First-principles data

ScIrPtZn in F-43m was studied in r²SCAN, where its absorptive part of the interband relative permittivity at 0.5 eV equals 101, its absorptive part of the interband relative permittivity at 0.75 eV equals 73, its absorptive part of the interband relative permittivity at 1 eV equals 58, its absorptive part of the interband relative permittivity at 1.25 eV equals 42, its absorptive part of the interband relative permittivity at 1.5 eV equals 28 and its absorptive part of the interband relative permittivity at 2 eV equals 15.
Within r²SCAN, RhRuS4 in P2_1/c is found to have an average Rh Bader charge of 0.51 e, an average Ru Bader charge of 0.68 e and an average S Bader charge of -0.30 e.
SrLa4Pt4 in I4/m was studied in r²SCAN, where its absolute value of eQV_zz/h at the lanthanum nucleus equals 26.2 MHz and its highest NQR transition frequency for La equals 5.61 MHz.
Within r²SCAN+rVV10 shifted to the HSE06 gap, RbPSe3 in P3121 is found to have a long-wavelength index of refraction of 2.38, an optical permittivity ε_opt of 5.66, an index of refraction at 589 nm of 2.63, a double refraction at long wavelengths of 0.036, a birefringence at 589 nm of 0.035 and a threshold energy for direct absorption of 1 per micrometer of 2.39 eV.
NaNpP2O7 in C2 was studied in r²SCAN, where its electron effective mass along a direction 4° from [001] equals 7.9 m_e, its electron effective mass along b equals 31 m_e and its effective mass of conduction electrons along a direction inclined 4° to the reciprocal lattice vector a* equals 34 m_e.
La2Pt7Ga12 in P-6 was studied in r²SCAN, where its Fermi-level DOS projected onto La 5d orbitals (per eV per La atom) equals 0.43, its Fermi-level DOS projected onto La 4f orbitals (per eV per La atom) equals 0.055, its Fermi-level DOS projected onto Pt 5d orbitals (per eV per Pt atom) equals 0.15, its Fermi-level DOS projected onto Ga 4s orbitals (per eV per Ga atom) equals 0.034 and its Fermi-level DOS projected onto Ga 4p orbitals (per eV per Ga atom) equals 0.17.
MnRhPtCu in Pmmm was studied in r²SCAN, where its number of electrons in occupied 3d states per Cu atom equals 9.7 and its barycentre of the filled part of the Cu 3d band referenced to the Fermi energy equals -2.54 eV.
CsK2CuO2 in I4/mmm was studied in r²SCAN, where its mean Cs Bader volume equals 36.0 Å^3, its mean K Bader volume equals 19.4 Å^3, its mean Cu Bader volume equals 23.9 Å^3 and its mean O Bader volume equals 17.9 Å^3.
Within r²SCAN, the Mössbauer signal from 119Sn nuclei in Sr2Ir4SnAs3 in P-4m2 is found to have an isomer shift at Sn nuclei (CaSnO3 or SnO2 standard) of 1.63 mm/s, a QS(Sn) of 1.32 mm/s, an electric field gradient V_zz at Sn of -15.9 ×10²¹ V/m² and an asymmetry parameter of the electric field gradient at Sn of 0.00.
Within r²SCAN, Ni2AgGa2 in P4/mbm is found to have a resistivity × MFP, worst axis of 16.5 ×10⁻¹⁶ Ω m².
HgGa4P4Se in R3m was studied in r²SCAN, where its E_g (r2SCAN, no SOC) equals 1.20 eV.
Ag3NiSb3S8 in R-3m was studied in r²SCAN, where its calculated E_g (with SOC) equals 0.00 eV.
Within r²SCAN+U, AgMnF5 in C2/c is found to have a V/N of 14 A^3/atom.
BaMnGa2Ge in P4/mmm was studied in r²SCAN, where its bare plasma frequency ω_pl equals 2.83 eV, its rms Fermi velocity ⟨v_F²⟩^(1/2) equals 4.71 ×10⁵ m/s, its ρλ equals 29.7 ×10⁻¹⁶ Ω m², its minimum plasma energy ħω_p equals 2.56 eV, its maximum Drude plasma frequency equals 3.29 eV and its ρ × λ (best axis) equals 22.9 ×10⁻¹⁶ Ω m².
Within r²SCAN, SrCu2In5 in Immm is found to have a L* (CIELAB colour) of 88, a CIELAB a* of -1, a yellowness (b*) of 4 and a CIELAB chroma of 4.
La2Ni16In in R3m was studied in r²SCAN, where its formation energy equals -0.1 eV/atom.
Within r²SCAN, Ca2Au4ZnSn3 in P-4m2 is found to have an ε_1 at 633 nm of -3.6 and an imaginary dielectric function ε_2(633 nm) of 16.
Within r²SCAN+rVV10, C16H12BrN in C2 is found to have a hole effective mass m_h* at 3° to the [101] axis of 6.4 m_e, a hole effective mass along b of 19 m_e and a valence-band hole effective mass at an angle of 21° to c of 23 m_e.
Within r²SCAN, Zn4GaSn in F-43m is found to have an average Zn Bader charge of 0.00 e, an average Ga Bader charge of -0.03 e and an average Sn Bader charge of 0.04 e.
NbW2MoS8 in Pmm2 was studied in r²SCAN+rVV10, where its N(E_F) with SOC equals 0.22 per eV per atom.
K2SrHgCl6 in R3 was studied in r²SCAN+rVV10 shifted to the HSE06 gap, where its n(E ⊥ c) at 589 nm equals 1.73 and its index of refraction along c at a wavelength of 589 nm equals 1.72.
Cs3In2PuBr9 in C2/m was studied in r²SCAN+rVV10, where its net magnetization equals 0.0 μB per atom.
Ag(BF4)3 in R3c was studied in r²SCAN, where its calculated band gap equals 0.6 eV.
Within r²SCAN, Y3RuSn2 in Pnma is found to have an electric field gradient V_zz at Ru of 13.8 ×10²¹ V/m², an asymmetry parameter of the electric field gradient at Ru of 0.34, an absolute value of eQV_zz/h at the ruthenium nucleus of 154 MHz and a highest NQR transition frequency for Ru of 45.1 MHz.